First-principles data

formula  space group  case  functional  remark  result  expt.
WMoAl4  P6222  -  a learned potential, on a structure that the potential relaxed and DFT didn't  -  volume by a learned potential, on a structure that it relaxed and DFT didn't 15.20 Å³ per atom; formation energy by a learned potential, on a structure that it relaxed and DFT didn't -0.102 eV per atom; energy above rivals by a learned potential, on a structure that it relaxed and DFT didn't 162 meV per atom  -
SiO2: α-quartz with 2 B and 3 O added, in charge state −2, structure c95ce1  -  -  Ours   (PBEsol)  -  energy from the start -0.70 eV  -
chalcopyrite ZnSiAs2  I-42d  -  HSE  -  theoretical least direct gap 1.78 eV; density 4.66 g/cm³; energy above competing phases -101 meV/atom  smallest direct gap = 2.13 eV (chalcopyrite, 300 K, A transition, pseudodirect material), density = 4.72 g/cm³ (chalcopyrite, 298 K, X-ray)
IrOs3B4  Amm2  -  r²SCAN  -  density 16.10 g/cm³; cohesive energy 7.28 eV/atom; states at Fermi level 0.218 per eV per atom  -
Be2PoTe  R3m  -  r²SCAN+rVV10  -  formation energy -0.28 eV/atom  -
Si: the Si(001) surface with 3 Ge and 1 Si added, structure 398a27  -  -  Ours   (PBEsol)  -  energy from the start -1.87 eV  -
H3CO–Si–NH–Si–F dimer under +1.5% strain  -  -  GGA-PBE  -  strain and crowding energy -0.04 eV per dimer  -
Rh5La2B4  Fmmm  interstitial hydrogen (H_i)  r²SCAN  -  binding energy of one added H atom -0.49 eV; volume that one added H atom takes up 3.3 Å³; change of the cell's net moment with one H atom added 0.00 μB  -
Sn4Sc16O19F18  P1  -  HSE06+D3  -  theoretical least direct gap 2.67 eV; density 4.53 g/cm³; energy above competing phases 38 meV/atom  -
H–Si–S–Si(O)–OCH3 dimer under −0.5% strain  -  -  Quantum ESPRESSO (PBE, equivalent core)  -  O 1s shift 0.28 eV; Si 2p shift of the left atom 0.74 eV  -
Ca3Si4  P2_1/m  (001) facet  r²SCAN  -  surface energy 0.57 J/m2  -
Cu3RbS2  C2/m  element: Cu, temperature: 600, vacancies: 0  PET-MAD, by classical dynamics  an upper limit  log10 of Cu's tracer diffusion coefficient (or its upper limit) at 600 K in the perfect crystal, in dynamics under a universal potential -7.51 cm²/s; log10 of Cu's ionic conductivity (or its upper limit) at 600 K in the perfect crystal, in dynamics under a universal potential -2.14 S/cm  -
LiSbClF5  P1  -  HSE  -  theoretical least direct gap 5.26 eV  -
NiBaGe  Pnma  (101) facet, NSP calculation  r²SCAN  -  work function 1.87 eV  -
Rh3Cu/Ir(111) at −0.3% strain, 180 °C  -  -  RPBE  -  d-band centre -1.71 eV; lowest exchange energy with the second layer 0.23 eV  -
SiH3(NHMe), 300 °C  -  -  B3LYP-D3(BJ)  -  saddle energy on oxide 0.35 eV; reaction energy on oxide -0.63 eV  -
Co2ThGeSi  I4mm  -  r²SCAN  -  net magnetic moment 0.32 μB/atom  -
LaSbTe  I4/mmm  (001) surface  r²SCAN+rVV10  -  work function 5.55 eV  -
AuBa  Cmcm  -  GGA-PBE  -  theoretical band gap 0.00 eV  -
Pt/Ru(0001) surface (T = 400 °C, p = 10000 Pa)  -  -  Ours   (PBE)  counted from water less hydrogen  energy of adsorbed O 1.87 eV  -
PbFCl-type lanthanum oxychloride  -  -  r²SCAN  -  density 5.36 g/cm³; energy above competing phases -206 meV/atom; cohesive energy 6.20 eV/atom  density = 5.41 g/cm³ (PbFCl type, X-ray density from lattice constants, X-ray diffraction)
molybdenum borosilicide T2 phase  -  -  r²SCAN  -  density 8.74 g/cm³; energy above competing phases 3 meV/atom; cohesive energy 6.07 eV/atom; states at Fermi level 0.57 per eV per atom  density = 8.8 g/cm³ (T2, tetragonal D8)
InP doped with cadmium to a concentration of 1×10¹⁴ cm⁻³ at a strain of +0.52%  -  -  VASP (r²SCAN)  -  binding energy 43.0 meV; rms radius 2.39 nm; freeze-out temperature 61.4 K  -
CsSb4O6Cl  P6/mmm  -  r²SCAN+rVV10  -  theoretical band gap 3.26 eV  -
CuY2KS4  Cmcm  -  r²SCAN+rVV10  -  theoretical band gap 1.14 eV  -
Dy2Ni2Sn  Immm  -  r²SCAN  -  volume 19.6 Å³/atom  -
10% CdTe-alloyed ZnTe:As (N_As = 10^18.2 cm⁻³, T_growth = 1000 °C, anion share = 0.7)  -  -  VASP (PBEsol with hybrid band edges)  -  log10 of the holes per cm³ 18.03; acceptor level 0.0519 eV; log10 of the compensating charge per cm³ 15.48; supersaturation -0.331 eV  -
alpha-zirconium nitride chloride  Pmmn  (001) facet  HSE06, with the vacuum from r²SCAN+rVV10  -  ionisation energy by HSE06 at the most stable face 7.11 eV; electron affinity by HSE06 4.17 eV  -
ScOsSi  Pnma  (101) surface  RPBE  -  adsorption energy of whole N2 in RPBE -0.99 eV  -
Ni2In-type barium hydride  -  -  the study of doping limits (r²SCAN, against HSE06's band edges)  -  n-type doping limit below the conduction-band bottom -0.44 eV; p-type doping limit above the valence-band top 1.75 eV; higher doping limit 1.75 eV  -
Cd-doped GaSe (10^17 cm⁻³) grown at 600 °C with an anion share of 1  -  -  VASP (PBEsol)  in holes, at the solubility limit  log10 of the doping limit per cm³ 17.24  -
fluorite-type magnesium fluoride  -  -  r²SCAN  -  formation energy -3.68 eV/atom  MgF2 (P42/mnm): formation enthalpy = -1120 kJ/mol (298 K)